First-principles data

Compound	Symmetry	System	Method	Remark	Defect formation energy [eV]
rocksalt sodium fluoride	Fm-3m	neutral interstitial Li atom (Li<sub>i</sub>), F-rich case, periodic cell with 32 atoms	LDA	doubtful: it includes the strain energy of another functional's geometry	1.49
Al<sub>2</sub>CuCo	P4/mmm	neutral Cu-on-Co antisite (CuCo), 32-atom supercell, elemental reference states	LDA	doubtful: it includes the strain energy of another functional's geometry	0.69
HgSnCO	R3m	neutral Hg vacancy, 64-atom cell, from the pure elements	r²SCAN	-	2.29
SnSiC<sub>2</sub>	P6<sub>3</sub>mc	neutral Si interstitial (Si<sub>i</sub>), 32-atom supercell, elemental reference states	PET-OMat-S (machine-learned potential)	-	6.15
Ga<sub>2</sub>InN<sub>3</sub>	P3m1	neutral In-site vacancy (VIn) (site 1 of 2), 36-atom supercell, elemental reference states	GGA-PBE	-	5.64
anatase-type zirconium oxide	-	neutral O-site vacancy (VO), O-rich case, periodic cell with 30 atoms	revPBE	doubtful: it includes the strain energy of another functional's geometry	6.18
cubic strontium titanium oxide	-	neutral Sr-site vacancy (VSr), 35-atom supercell, elemental reference states	GGA-PBEsol	-	8.75
Ge3Si3N8	R-3m	neutral Ge vacancy (4-fold site), 28-atom cell, from the pure elements	LDA	-	8.68